Calculated properties

Within PBEsol+DMFT, orthorhombic TiAgInSn [Pmmm] (on the lattice of ZrAgInSn) is found to have a calculated band gap of 0.00 eV.